Computed values

At the DFT (r2SCAN) level, Y2RuSn2 (C2/m) shows a resistivity times mean free path along worst axis of 61.7 ×10⁻¹⁶ Ω m². At the DFT (r2SCAN) level, ScZr3 (Pmmn) shows a resistivity times mean free path along worst axis of 23.5 ×10⁻¹⁶ Ω m². At the DFT (r2SCAN) level, Zr₄Cu₃Ga (Pmm2) shows a resistivity times mean free path along worst axis of 33.2 ×10⁻¹⁶ Ω m² and a spin polarisation of current of 6 %. At the DFT (r2SCAN) level, Rh (Cmcm) shows a resistivity times mean free path along worst axis of 8.56 ×10⁻¹⁶ Ω m². According to DFT (r2SCAN), Ca₂GdO₃ (P-3m1) has a resistivity times mean free path along worst axis of 324 ×10⁻¹⁶ Ω m². At the DFT (r2SCAN) level, Fe2VSe4 (C2/m) shows a resistivity times mean free path along worst axis of 383 ×10⁻¹⁶ Ω m². At the DFT (r2SCAN) level, La₄PdGe₂ (I-42d) shows a resistivity times mean free path along worst axis of 60.5 ×10⁻¹⁶ Ω m². According to DFT (r2SCAN), SrCuAl2Si (I4mm) has a resistivity times mean free path along worst axis of 65.7 ×10⁻¹⁶ Ω m². According to DFT (r2SCAN), La2CoGe (P21/m) has a resistivity times mean free path along worst axis of 51.5 ×10⁻¹⁶ Ω m². At the DFT (r2SCAN) level, YMgPt (Pnma) shows a resistivity times mean free path along worst axis of 33.6 ×10⁻¹⁶ Ω m². At the DFT (r2SCAN) level, Pd3PtIn4 (R-3m) shows a resistivity times mean free path along worst axis of 10.6 ×10⁻¹⁶ Ω m². According to DFT (r2SCAN), Y₂IrPd (P4/mmm) has a resistivity times mean free path along worst axis of 16.6 ×10⁻¹⁶ Ω m².